{"compound": "cubic ScN(100) covered by orthorhombic PdSi(111)", "method": "r2SCAN+rVV10", "remark": "this method failed a lab check: work of separation", "work of separation [J/m^2]": 1.60}
{"compound": "monolayer BiOCl stacked on monolayer ZrSe2", "method": "r2SCAN+rVV10", "binding energy per unit area [meV/Å²]": 12.0, "interlayer separation [Å]": 3.36, "interfacial dipole [eV]": -0.0604}
{"compound": "tetragonal CaMoO4(001) covered by bcc V(110)", "method": "r2SCAN+rVV10", "d_min (film–substrate) [Å]": 1.94, "interfacial dipole [eV]": 1.03}
{"compound": "monoclinic NbTe2(20-1) covered by orthorhombic Zr3AlN(021)", "method": "r2SCAN+rVV10", "work of separation [J/m^2]": 1.72, "d_min (film–substrate) [Å]": 2.70, "ΔΦ (Zr3AlN relative to NbTe2) [eV]": -0.925}
{"compound": "cubic BeSe(100) covered by cubic LiCl(100)", "method": "r2SCAN+rVV10", "work of separation [J/m^2]": 0.602, "d_min (film–substrate) [Å]": 2.12, "interfacial dipole [eV]": -1.86}
{"compound": "monoclinic Pb2O3(100) covered by cubic BP(110)", "method": "r2SCAN+rVV10", "work of separation [J/m^2]": 1.62, "d_min (film–substrate) [Å]": 1.38, "interfacial dipole [eV]": 0.935}
{"compound": "GaAs/Al0.6875Ga0.3125As0.3125P0.6875 heterostructure on a (001) GaAs substrate", "method": "HSE06+SOC", "barrier height for electrons going from GaAs to Al0.6875Ga0.3125As0.3125P0.6875 [eV]": -0.0562, "barrier height for holes going from GaAs to Al0.6875Ga0.3125As0.3125P0.6875 [eV]": 0.598, "calculated bandgap of GaAs [eV]": 1.30, "calculated bandgap of Al0.6875Ga0.3125As0.3125P0.6875 [eV]": 1.85}
{"compound": "cubic Y3Al5O12(110) covered by hexagonal AlB2(10-11)", "method": "r2SCAN+rVV10", "d_min (film–substrate) [Å]": 1.53}
{"compound": "orthorhombic GeSe(100)/grossite CaAl4O7(100)", "method": "r2SCAN+rVV10 with HSE06 band edges", "barrier height for holes going from GeSe to CaAl4O7 [eV]": 3.68, "barrier height for electrons going from CaAl4O7 to GeSe [eV]": -0.869}
{"compound": "monolayer CF stacked on monolayer MoTe2", "method": "HSE06 with r2SCAN's spin-orbit shift", "calculated bandgap of MoTe2 [eV]": 1.37, "calculated bandgap of CF [eV]": 4.91}
{"compound": "trigonal TiS2(0001)/hexagonal MoTe2(0001)", "method": "r2SCAN+rVV10 with HSE06 band edges", "barrier height for holes going from TiS2 to MoTe2 [eV]": -0.250, "barrier height for electrons going from MoTe2 to TiS2 [eV]": -0.845}
{"compound": "orthorhombic PbZrO3(001)/cubic BaZrO3(100)", "method": "r2SCAN+rVV10 with HSE06 band edges", "barrier height for holes going from PbZrO3 to BaZrO3 [eV]": 0.625, "barrier height for electrons going from BaZrO3 to PbZrO3 [eV]": -0.520}